- tetragonal LiFeAs (lithium iron arsenide) (space group P4/nmm), (100) face, 9.3-Å-thick slab: DFT (LDA) (remark: doubtful) density of states within about 0.2 eV of the Fermi energy 0.914 states/eV per atom
- monoclinic ordered In0.5Ga0.5P0.5Sb0.25As0.25 (space group Pm): PET-MAD-S 1.6+D3(BJ) (machine-learned potential) K_0 63 GPa
- monoclinic ordered W0.5Mo0.5Te2 (space group Cm), two-dimensional (2D) nanosheet, 3 ML: hybrid DFT (HSE06) (remark: doubtful) E_vac − E_VBM 5.0 eV
- monoclinic Ge2SiN4 (space group Cc), neutral antisite germanium on the silicon sublattice (Ge_Si), 28-site supercell: DFT-PBEsol average outward relaxation of the first-neighbor shell around the defect 0.091 angstrom, largest displacement magnitude among host-lattice atoms 0.096 angstrom
- hexagonal Hf2S (dihafnium sulfide) (space group P6_3/mmc), (10-10) face, 11.6-Å-thick slab: DFT-PBE density of states within about 0.2 eV of the Fermi energy 0.708 states/eV per atom
- orthorhombic ordered Ti3Ta0.5Nb0.5Si4 (space group Cmmm): PET-OMAD-S (machine-learned potential) mean atomic volume 15 Å³ per atom
- hexagonal ordered W0.5Mo0.5O2 (space group P-6m2): HSE06@PBE calculated largest energy gap near the Fermi level 1.233 eV, calculated E_gap (HOMO-LUMO) 1.233 eV
- HfZrSi2O8 (space group Cm), V substituting for Si (site 2 of 2), 12.5% V: DFT (r2SCAN) a-axis lattice constant 12.20 angstrom, cell length b 3.753 angstrom, unit-cell edge length c 6.470 angstrom, average of the 6 shortest interatomic distances from the doping site 1.943 angstrom, relative change in volume per atom 1.430 %
- monoclinic ordered GeSn1.5Si0.5N4 (space group C2): DFT-PBEsol density 5.996 g/cm3, mean nearest-neighbour distance 1.846 angstrom, a-axis lattice constant 9.939 angstrom, cell length b 7.075 angstrom, unit-cell edge length c 6.945 angstrom, conventional unit-cell parameter β 133.3 °
- CoNiGeSi (space group Pmc21), (010) surface, 5.8 Å film: DFT-PBEsol surface energy per unit area 2.3 J/m2
- wurtzite aluminum arsenide: DFT-PBE highest zone-center phonon frequency of the computed cell 349.2 cm^-1
- Al4BiAs2Sb (space group R3m), (11-20) surface, 4.3 Å film: DFT-PBE mean nearest-neighbour distance 2.495 angstrom, film thickness t from the outermost nuclear positions 3.193 angstrom, minimum distance between any two atoms 2.420 angstrom
- orthorhombic GaAu (space group Pnma): DFT (r2SCAN) density of states within about 0.2 eV of the Fermi energy 0.240 states/eV per atom
- pyrite-type CdS2 (space group Pa-3), Sb substituting for S, 1 in 16: DFT (LDA) (remark: doubtful) M_tot per cell 0.245 μB, highest spin magnetic moment among all atomic sites 0.079 μB
- cubic Sn3Y (space group Pm-3m), (111) face, 10.6-Å-thick slab: DFT (LDA) surface energy per unit area 0.6 J/m2
- orthorhombic SnO (stannous oxide) (space group Pmn2_1), two-dimensional (2D) nanosheet, 2 ML: r²SCAN+rVV10 E_vac − E_VBM 5.5 eV; vs lab value: SnO (P4/nmm): ionisation energy = 4.65 eV (film, p-type, measured in air, photoelectron spectroscopy in air)